Calculated properties

the gas-phase protolysis SiCl3I + HI → SiCl2I2 + HCl by ωB97M-V//ωB97X-D3(BJ) -> reaction enthalpy at 298 K 20.0 kJ/mol, Gibbs energy of reaction at 100 °C and 1 bar 19.6 kJ/mol, Gibbs energy of reaction at 200 °C and 1 bar 19.7 kJ/mol, Gibbs energy of reaction at 300 °C and 1 bar 19.9 kJ/mol, Gibbs energy of reaction at 400 °C and 1 bar 20.1 kJ/mol
the gas-phase abstraction ScBr3 + SiCl3 → ScBr2 + SiBrCl3 by ωB97M-V//ωB97X-D3(BJ) (remark: this method missed its lab check on transition metals' reaction enthalpies) -> reaction enthalpy at 298 K 20.0 kJ/mol, Gibbs energy of reaction at 100 °C and 1 bar 25.4 kJ/mol, Gibbs energy of reaction at 200 °C and 1 bar 26.7 kJ/mol, Gibbs energy of reaction at 300 °C and 1 bar 27.9 kJ/mol, Gibbs energy of reaction at 400 °C and 1 bar 28.9 kJ/mol
the gas-phase protolysis SiF4 + (CH3)3CNH2 → SiF3NHC(CH3)3 + HF by PW6B95-D3(BJ)//ωB97X-D3(BJ) -> reaction enthalpy at 298 K 59.6 kJ/mol
the gas-phase oxidative addition Ir(acac)(CO)2 + PH3 → IrH(acac)(PH2)(CO)2, acac: acetylacetonate by ωB97M-V//ωB97X-D3(BJ) (remark: this method missed its lab check on transition metals' reaction enthalpies) -> reaction enthalpy at 298 K -21.7 kJ/mol, Gibbs energy of reaction at 100 °C and 1 bar 32.0 kJ/mol, Gibbs energy of reaction at 200 °C and 1 bar 46.8 kJ/mol, Gibbs energy of reaction at 300 °C and 1 bar 61.4 kJ/mol, Gibbs energy of reaction at 400 °C and 1 bar 75.9 kJ/mol
vapor-phase protolysis Rh(hfac)(CO)2 + HCOOH -> Rh(HCOO)(CO)2 + Hhfac, Hhfac: hexafluoroacetylacetone (enol), hfac: hexafluoroacetylacetonate by PW6B95-D3(BJ)//ωB97X-D3(BJ) (remark: the same calculation in ωB97M-V missed its lab check on transition metals' reaction enthalpies) -> reaction enthalpy at 298 K 52.4 kJ/mol
reaction IrCl3(g) + SiHCl3(g) → Ir(SiCl3)Cl2(g) + HCl(g) by r2SCAN-D4//ωB97X-D3(BJ) (remark: not checked against measurements; strong spin-orbit coupling is left out) -> reaction enthalpy at 298 K -79.8 kJ/mol
gas-phase reaction Mo(cyclo[CH2CHCHCHCHCHCH])(CO)2 + Si(NH2)(OSiH3)3 → MoH(NHSi(OSiH3)3)(cyclo[CH2CHCHCHCHCHCH])(CO)2, second reactant: a molecular model of an amino group on oxide; surface modeled: silicon oxynitride by PW6B95-D3(BJ)//ωB97X-D3(BJ) (remark: not checked against measurements; a species has a lower, rearranged form; the path may end in a higher isomer of the product) -> reaction enthalpy at 298 K -55.6 kJ/mol
vapor-phase reaction of the amidinate Ir(Me-amd)(CO)2 with CH4 yielding IrH(Me-amd)(CH3)(CO)2, Me-amd: N,N'-dimethylacetamidinate by PBE0-D3(BJ)//ωB97X-D3(BJ) (remark: the same calculation in ωB97M-V missed its lab check on transition metals' reaction enthalpies) -> reaction enthalpy at 298 K 43.0 kJ/mol